Computed values

Formula; System; Method; Remark; Result
monoclinic (P21/c) ZrO2 with Lu on 6.25% of the cation sites and compensating vacancies on 1.56% of the O sites; clamped to the polar phase's (111) plane at +2% biaxial strain, in its own lowest orientation, one quasi-random Zr30Lu2O63 cell; HSE06 on r²SCAN+rVV10 geometries; not checked against measurements; calculated bandgap (counting any defect levels) 5.1 eV
reaction TiBr* + H* → Ti* + HBr* on Si-terminated C54-TiSi2(111); -; RPBE//rev-vdW-DF2; the top lies below the separated reactants or products; E_TS − E_IS, with the reactants adsorbed separately as the initial state 2.07 eV
amorphous InGaZnO_x (In/Ga/Zn molar ratio 2/2/1); "Zn atom (neighbours O at 1.89, 1.92, 1.95 and 2.09 Å; nearest metal Ga at 2.91 Å; 2.39 Å from the defect) at interstitial H (charge +1; as a hydroxyl; nearest metals Zn at 2.4 Å, Zn at 2.6 Å, In at 2.7 Å, In at 2.7 Å and In at 2.8 Å)"; HSE06 on r²SCAN geometries; "such values missed their lab check; a learned potential made the glass"; "zinc-67 quadrupolar coupling C_Q 26.3 MHz; η_Q 0.32"
H/Si(110) surface, H-covered everywhere but the reaction site; reaction SiH3Cl(g) → SiH2Cl* + H* (dissociative adsorption) at two top atoms that surface each other across a trough (bare Si and bare Si), 1.25 nm² slab cell; transition-state theory on HSE06-D3(BJ)//r²SCAN+rVV10; r2SCAN+rVV10 missed its lab check on barriers; "base-10 logarithm of the per-site rate (s⁻¹, per free site) of barrier crossing from the gas at 1 Torr and 400 °C 4.0; base-10 logarithm of the per-site rate (s⁻¹, per free site) of barrier crossing from the gas at 1 Torr and 600 °C 3.7; base-10 logarithm of the per-site rate (s⁻¹, per free site) of barrier crossing from the gas at 1 Torr and 800 °C 3.6; base-10 logarithm of the per-site rate (s⁻¹, per free site) of barrier crossing from the gas at 1 Torr and 1000 °C 3.5; log10 of the surface reaction rate constant in s⁻¹, starting from the adsorbed state, at 400 °C 11.2; log10 of the surface reaction rate constant in s⁻¹, starting from the adsorbed state, at 600 °C 11.4"
interstitial F in a stack of orthorhombic Hf0.5Zr0.5O2 between W(001) electrodes; 1.9 Å from the electrode's outer plane at interface 1, 7.5×10¹³ per cm²; HSE06; "one site in one model; only its sign was checked against measurements"; change in electron barrier height, ΔΦ_B,n (positive = higher EWF) -0.04 eV
a-In-Zn-O (cation ratio In:Zn = 1:2); "Zn atom (bonded to 4 O; 2.53 Å from the defect) at interstitial H (charge +1; as a hydroxyl; nearest metals Zn at 2.5 Å, Zn at 2.5 Å, In at 2.7 Å, In at 2.9 Å and Zn at 3.1 Å)"; r2SCAN; "such values missed their lab check; a learned potential made the glass; includes a lasting rearrangement of the glass"; "zinc-67 quadrupolar coupling C_Q 25.5 MHz; η_Q 0.24"
OSG network (SiCOH) of composition Si32C16O48H32 whose bridging units are 25% CH2; reaction Si-C + H2 → Si-H + H-C of one molecule with one Si-C bond, attack on Si bonded to 2 O and 2 C, cleaving one 1.87 Å bond to C that carries 2 H and 2 Si, at 107°, 111° and 116° to that bond, site chosen for low product energy; transition-state theory on r²SCAN+rVV10; "not checked against measurements; the glass is a bond-switching model; other bonds change too; may be several orders of magnitude too high; no tunnelling or back reaction"; "log10 of the reaction rate constant k in s⁻¹ at 25 °C, starting from the molecular precursor state beside the bond -39.3; log10 of the reaction rate per bond in s⁻¹ at 25 °C, in equilibrium with the gas at 1 bar -41.0"
gaseous CrO2; -; PBE0-D3(BJ); -; "electric dipole moment 4.37 D; HOMO energy, E_HOMO -7.79 eV; calculated HOMO-LUMO energy gap 3.55 eV; ZPVE 13.8 kJ mol⁻¹; molar entropy under standard conditions of pressure, 298 K 269 J/(mol K); harmonic wavenumber of the strongest infrared band 1054 cm-1"